HSE06 predicts that InS (space group Pnnm, no. 58) (temperature: 300) has a lattice thermal conductivity along c at 300 K by the Boltzmann equation in HSE06 of 9.73 W/(m K). HSE06 gives InOF (space group Fddd, no. 70) (temperature: 300) a lattice thermal conductivity along c at 300 K by the Boltzmann equation in HSE06 of 2.98 W/(m K). HSE06 predicts that Cu3Ga3SiSe8 (space group P-4) (temperature: 300) has a lattice thermal conductivity along c at 300 K by the Boltzmann equation in HSE06 of 5.88 W/(m K). HSE06 gives MgZrO3 (space group R-3, no. 148) (temperature: 300) a lattice thermal conductivity along c at 300 K by the Boltzmann equation in HSE06 of 8.77 W/(m K). HSE06 gives Mg2Ge2Sb3P (space group C2) (temperature: 300) a lattice thermal conductivity along c at 300 K by the Boltzmann equation in HSE06 of 7.45 W/(m K). HSE06 predicts that YGaTeO6 (space group P-31c, no. 163) (temperature: 300) has a lattice thermal conductivity along c at 300 K by the Boltzmann equation in HSE06 of 8.77 W/(m K). HSE06 predicts that Zn4Se3S (space group P-43m, no. 215) (temperature: 300) has a lattice thermal conductivity along c at 300 K by the Boltzmann equation in HSE06 of 15.90 W/(m K). HSE06+D3 gives ZrGeO3 (space group R-3, no. 148) (temperature: 300) a lattice thermal conductivity along c at 300 K by the Boltzmann equation in HSE06 of 2.10 W/(m K). HSE06 gives cuprite (Cu2O) (temperature: 300) a lattice thermal conductivity along c at 300 K by the Boltzmann equation in HSE06 of 8.02 W/(m K). Experimentally, it has a thermal conductivity of 5.6 W/(m K) (single crystal, 300 K). HSE06 predicts that ceria (CeO2) (temperature: 300) has a lattice thermal conductivity along c at 300 K by the Boltzmann equation in HSE06 of 13.39 W/(m K). In the lab, it shows a thermal conductivity of 12 W/(m K) (300 K, technical insulator ceramic, not fully dense). HSE06 predicts that Ag3In2GaSe6 (space group C2, no. 5) (temperature: 300) has a lattice thermal conductivity along c at 300 K by the Boltzmann equation in HSE06 of 1.18 W/(m K). HSE06+D3 gives YBiTe3 (space group R3m) (temperature: 300) a lattice thermal conductivity along c at 300 K by the Boltzmann equation in HSE06 of 1.80 W/(m K).